Simulation summary

Within DFT-HSE06, GaSbO4 (P2_1/c, monoclinic) is found to have a theoretical Eg of 3.16 eV.
ZnKP (P6_3/mmc, hexagonal) (gap: HSE06, wavelength: 589, thickness: 500) was studied in r2SCAN+rVV10 with independent particles and HSE06's gap, where its spread in the absorption edge across light polarizations equals 1.17 eV, its absorption coefficient at 589 nm equals 2.39 per μm, its theoretical maximum solar cell efficiency for a film 500 nm thick equals 24.7 % and its ε∞ (IPA) equals 6.75.
AlTa3 (Pm-3n, cubic) was studied in DFT-PBEsol, where its V/N equals 17.1 Å³ per atom.
Ti3Cr7La7Ba3O30 (P1, triclinic) was studied in r2SCAN+U, where its bulk modulus B equals 186 GPa.
Ga2Li2SiTe2S4 (I-42d, tetragonal) was studied in the study of doping limits (r2SCAN, against HSE06's band edges), where its p-type pinning level E_pin − E_VBM equals 0.95 eV, its E_CBM − E_pin for n-type doping equals 1.55 eV and its lower of the two doping limits, each measured into the gap from its band edge equals 0.95 eV.
Within DFT-HSE06, La7Al5Ti3O24 (R3) is found to have a V/N of 11.4 Å³ per atom.
Within DFT-r2SCAN, a (210)-oriented IrO2 surface (Pa-3, cubic) is found to have an electron work function of 5.72 eV.
CuGe12Si16P3 (P1, triclinic) was studied in DFT-r2SCAN, where its bulk modulus B equals 86 GPa.
Within DFT-HSE06, AgSc15O40Se8 (P1, triclinic) is found to have a theoretical band gap in the presence of spin-orbit coupling of 2.11 eV.
BeMgLaPN4 (P1, triclinic) (gap: HSE06, wavelength: 589, thickness: 500) was studied in r2SCAN with independent particles and HSE06's gap, at 589 nm, where its refractive index n at 589 nm (below the direct band gap) equals 2.31 and its birefringence Δn at 589 nm for a photon energy below the direct gap equals 0.079.
In the lab, BaSi2 (orthorhombic BaSi2 type, Pnma) shows a density of 3.54 g/cm³. Within DFT-r2SCAN, BaSi2 (P6/mmm, hexagonal) is found to have a crystallographic density Dx of 4.25 g/cm³, a cohesive energy per atom of 4.18 eV per atom and a DOS at the Fermi level of 0.619 per eV per atom.
Within DFT-r2SCAN, a neutral Co vacancy in LiCoPt2 (P4/mmm) is found to have a vacancy-induced change in total magnetic moment of 2.27 μB.